With r2SCAN-D4//ωB97X-D3(BJ), we obtain for the gas-phase DEA reaction OsO2F2 + e⁻ → OsOF2 + O⁻ (remark: not checked against measurements) a minimum energy thermochemically required for the reaction at 0 K of 3.69 eV.
With HSE06-D3(BJ)//r2SCAN+rVV10 with a ωB97M-V cluster correction, we obtain for the etch step (*N)SiF3 + MeOH(g) → *NH + SiF3(OCH3)(g) (MeOH breaking the last Si-N back bond; once the site has reacted with 2 HF; the site also has a dative bond) on β-Si3N4(0001) surface with 6.0 NH2 groups and 6.0 NH groups per nm² (in-plane cell area of 1.50 nm²) (remark: r2SCAN+rVV10 missed its lab check on barriers; the reference surface relaxed to a lower form) a forward barrier from the adsorbed state of 1.07 eV, a ΔE‡ measured from the separated reactants of 0.52 eV and a reverse barrier height measured from the adsorbed product state of 1.55 eV.
Calculations on HCl on clean α-Al2O3(0001) (coverage 0.73 per nm², reacted: split into Cl (on Al) and H (on O), 1 Cl-H bond opened) with rev-vdW-DF2//r2SCAN+rVV10 (remark: not checked against measurements) yield a reactive chemisorption energy, gas-phase reference (negative = exothermic) of -2.08 eV.
Calculations on H3PO4 attack on a Ga(OH)2(H2O)-NHGa(OH)2(H2O) cluster representing GaN with Ga–N bond rupture in aqueous medium (pathway with the entering group first bound to the metal, at 1 M etchant with 3 more explicit waters) with LC-ωPBE-D3(BJ)/SMD//B3LYP-D4 (remark: this method missed its lab check; no saddle was found, so a constrained structure stands in for it; includes the metal's uptake of water; the metal may hold too few waters; forms with a further bridge, which can be much lower, were left out) yield a Gibbs energy of activation Δ‡G for TS1 measured from the isolated reactants (formation of the Ga-O bond, 25 °C) of -10.0 kJ mol⁻¹.